Q: What does DFT (PBEsol) give for the (101) surface plane of Ba-Ca-Ga compound BaCaGa [P4/nmm, tetragonal] (t_film = 17.2 Å)?
A: The mean distance to the closest neighbouring atom is 3.174 Å, the z_max − z_min of the slab's atomic positions is 15.64 Å and the shortest interatomic distance d_min is 3.017 Å.

Q: What does DFT (r2SCAN) give for the (010) surface of CoPS [Pmn21] (4.4 Å film)?
A: The mean distance to the closest neighbouring atom is 2.120 Å, the z_max − z_min of the slab's atomic positions is 3.925 Å and the shortest interatomic distance d_min is 2.085 Å.

Task: estimate the DFT (r2SCAN) result for the (110) surface plane of ordered Sr1.5Ca0.5Zn [P4/mmm, tetragonal] (t_film = 10.9 Å).
Answer: mean distance to the closest neighbouring atom 3.315 Å, z_max − z_min of the slab's atomic positions 8.526 Å and shortest interatomic distance d_min 3.142 Å

Q: What does DFT (r2SCAN) give for the (11-20) surface plane of Ta2RuCoSi2 (tantalum ruthenium cobalt silicide) [R-3m, rhombohedral] (t_film = 5.9 Å)?
A: The mean distance to the closest neighbouring atom is 2.416 Å, the z_max − z_min of the slab's atomic positions is 3.913 Å and the shortest interatomic distance d_min is 2.367 Å.

Task: estimate the hybrid DFT (HSE06) result for the (110) surface plane of Ta2SnO6 (tantalum tin oxide) [C2/m, monoclinic] (t_film = 10.6 Å).
Answer: mean distance to the closest neighbouring atom 1.918 Å, z_max − z_min of the slab's atomic positions 10.63 Å and shortest interatomic distance d_min 1.730 Å

Task: estimate the DFT (PBEsol) result for a (10-10)-oriented film of Co-Pd compound CoPd (approx. thickness: 9 Å, orientation: {211} (parent cubic basis), substitution: Pt for outermost Pd).
Answer: mean distance to the closest neighbouring atom 2.472 Å, thickness t measured between outermost atomic centres 8.336 Å and d_NN between a substituted site and the rest of the film 2.566 Å

Q: What does hybrid DFT (HSE06) give for the (100) surface of AgCd2AlSe4 [I-42m] (9.0 Å film)?
A: The mean distance to the closest neighbouring atom is 2.449 Å, the z_max − z_min of the slab's atomic positions is 9.355 Å and the shortest interatomic distance d_min is 2.332 Å.

Q: What does DFT (r2SCAN) give for the (100) surface plane of Pd-Ni compound Pd5Ni7 [C2/m, monoclinic] (t_film = 11.7 Å)?
A: The mean distance to the closest neighbouring atom is 2.503 Å, the z_max − z_min of the slab's atomic positions is 10.41 Å and the shortest interatomic distance d_min is 2.439 Å.

Q: What does DFT (r2SCAN) give for the (110) surface plane of Ga-Bi compound GaBi2 [I4/mmm, tetragonal] (t_film = 13.2 Å)?
A: The mean distance to the closest neighbouring atom is 3.009 Å, the z_max − z_min of the slab's atomic positions is 10.98 Å and the shortest interatomic distance d_min is 2.960 Å.

Q: What does DFT (r2SCAN) give for the (11-20) surface of La4Zn3Ga [R-3m] (5.2 Å film)?
A: The mean distance to the closest neighbouring atom is 3.088 Å, the z_max − z_min of the slab's atomic positions is 3.039 Å and the shortest interatomic distance d_min is 3.046 Å.

Q: What does DFT (PBEsol) give for a (110) film of Co2Pt2NiAl (about 8 Å thick, with B for the outermost Al)?
A: The mean distance to the closest neighbouring atom is 2.334 Å, the thickness t measured between outermost atomic centres is 5.693 Å and the d_NN between a substituted site and the rest of the film is 1.993 Å.

Task: estimate the DFT (r2SCAN) result for the (110) surface of RhNiAl2 [Fm-3m] (12.4 Å film).
Answer: mean distance to the closest neighbouring atom 2.487 Å, z_max − z_min of the slab's atomic positions 10.54 Å and shortest interatomic distance d_min 2.416 Å

Task: estimate the DFT (r2SCAN) result for the (110) surface of ScZrInGa [P4mm] (4.3 Å film).
Answer: mean distance to the closest neighbouring atom 2.931 Å, z_max − z_min of the slab's atomic positions 2.445 Å and shortest interatomic distance d_min 2.851 Å

Task: estimate the DFT (r2SCAN) result for the (11-20) surface plane of Ni-Cu-Al compound Ni2Cu2Al3 [R3m, rhombohedral] (t_film = 4.0 Å).
Answer: mean distance to the closest neighbouring atom 2.416 Å, z_max − z_min of the slab's atomic positions 2.969 Å and shortest interatomic distance d_min 2.337 Å

Task: estimate the hybrid DFT (HSE06) result for the (100) surface plane of KAlTi2O6 (potassium aluminum titanium oxide) [C2/c, monoclinic] (t_film = 8.4 Å).
Answer: mean distance to the closest neighbouring atom 1.819 Å, z_max − z_min of the slab's atomic positions 7.738 Å and shortest interatomic distance d_min 1.660 Å

Q: What does DFT (PBEsol) give for the (100) surface plane of HfNiGe2 (hafnium nickel germanide) [P4/nmm, tetragonal] (t_film = 5.7 Å)?
A: The mean distance to the closest neighbouring atom is 2.521 Å, the z_max − z_min of the slab's atomic positions is 4.112 Å and the shortest interatomic distance d_min is 2.308 Å.

Task: estimate the DFT (r2SCAN) result for the (100) surface of TiTaCu [P4/nmm] (6.4 Å film).
Answer: mean distance to the closest neighbouring atom 2.588 Å, z_max − z_min of the slab's atomic positions 4.691 Å and shortest interatomic distance d_min 2.486 Å

Q: What does rev-vdW-DF2 give for a sheet of rhombohedral CrCl3 [R-3] (1 layer)?
A: The mean distance to the closest neighbouring atom is 2.342 Å, the thickness t measured between outermost atomic centres is 2.669 Å and the unit-cell edge length a is 5.951 Å.

Task: estimate the rVV10 result for a sheet of NpOI [P4/nmm] (1 layer).
Answer: mean distance to the closest neighbouring atom 2.703 Å, thickness t measured between outermost atomic centres 6.097 Å and unit-cell edge length a 4.053 Å

Q: What does DFT (r2SCAN) give for the (010) surface plane of Ti5Sb (titanium antimonide) [Cmmm, orthorhombic] (t_film = 13.0 Å)?
A: The mean distance to the closest neighbouring atom is 2.833 Å, the z_max − z_min of the slab's atomic positions is 10.79 Å and the shortest interatomic distance d_min is 2.823 Å.

Q: What does DFT (r2SCAN) give for the (001) surface plane of Co-Ga-Al compound CoGa2Al6 [Immm, orthorhombic] (t_film = 12.5 Å)?
A: The mean distance to the closest neighbouring atom is 2.428 Å, the z_max − z_min of the slab's atomic positions is 10.73 Å and the shortest interatomic distance d_min is 2.338 Å.

Q: What does hybrid DFT (HSE06) give for the (001) surface plane of LaBrI2 [P21/m, monoclinic] (t_film = 15.0 Å)?
A: The mean distance to the closest neighbouring atom is 3.195 Å, the z_max − z_min of the slab's atomic positions is 14.11 Å and the shortest interatomic distance d_min is 3.077 Å.

Q: What does DFT (PBEsol) give for a (11-20)-oriented film of Ag-Cu compound AgCu2 (approx. thickness: 8 Å, orientation: {211} (parent cubic basis), substitution: Pt for outermost Ag)?
A: The mean distance to the closest neighbouring atom is 2.529 Å, the thickness t measured between outermost atomic centres is 7.320 Å and the d_NN between a substituted site and the rest of the film is 2.500 Å.

Task: estimate the DFT (r2SCAN) result for the (100) surface of CaNi4Sn6 [I-42m] (10.1 Å film).
Answer: mean distance to the closest neighbouring atom 2.559 Å, z_max − z_min of the slab's atomic positions 9.240 Å and shortest interatomic distance d_min 2.409 Å

Task: estimate the DFT (r2SCAN) result for the (110) surface plane of β-PtAl (t_film = 8.6 Å).
Answer: mean distance to the closest neighbouring atom 2.579 Å, z_max − z_min of the slab's atomic positions 6.541 Å and shortest interatomic distance d_min 2.518 Å

Q: What does DFT (r2SCAN) give for the (101) surface of IrRh4In5 [P4/mmm] (12.2 Å film)?
A: The mean distance to the closest neighbouring atom is 2.712 Å, the z_max − z_min of the slab's atomic positions is 11.53 Å and the shortest interatomic distance d_min is 2.619 Å.

Task: estimate the r2SCAN+rVV10 result for an atomically thin sheet of TiHf2S6 (titanium hafnium sulfide) [P-31m, trigonal] (1L).
Answer: mean distance to the closest neighbouring atom 2.466 Å, thickness t measured between outermost atomic centres 2.849 Å and unit-cell edge length a 6.166 Å

Task: estimate the DFT (r2SCAN) result for the (100) surface plane of BaNiGe (barium nickel germanide) [P4/nmm, tetragonal] (t_film = 10.3 Å).
Answer: mean distance to the closest neighbouring atom 2.601 Å, z_max − z_min of the slab's atomic positions 8.675 Å and shortest interatomic distance d_min 2.282 Å

Q: What does DFT (PBEsol) give for the (100) surface plane of Cr2As (chromium arsenide) [P4/nmm, tetragonal] (t_film = 10.5 Å) (remark: doubtful)?
A: The mean distance to the closest neighbouring atom is 2.379 Å, the z_max − z_min of the slab's atomic positions is 9.213 Å and the shortest interatomic distance d_min is 2.270 Å.

Q: What does DFT (r2SCAN) give for the (10-10) surface plane of Sc3Cu4Si2 (scandium copper silicide) [P-62m, hexagonal] (t_film = 21.9 Å)?
A: The mean distance to the closest neighbouring atom is 2.519 Å, the z_max − z_min of the slab's atomic positions is 20.96 Å and the shortest interatomic distance d_min is 2.422 Å.

Task: estimate the DFT (r2SCAN) result for the (100) surface plane of V-Mo compound V10Mo [C2/m, monoclinic] (t_film = 5.3 Å).
Answer: mean distance to the closest neighbouring atom 2.403 Å, z_max − z_min of the slab's atomic positions 4.527 Å and shortest interatomic distance d_min 2.313 Å

Q: What does DFT (r2SCAN) give for the (10-10) surface plane of Cu2FeAlO4 (copper iron aluminum oxide) [P-3m1, trigonal] (t_film = 12.2 Å)?
A: The mean distance to the closest neighbouring atom is 1.856 Å, the z_max − z_min of the slab's atomic positions is 12.08 Å and the shortest interatomic distance d_min is 1.811 Å.